DFT results

Within HISS, Al2As4Ga5Sb3 (R3m) is found to have a mean electron effective mass of 0.08 electron masses.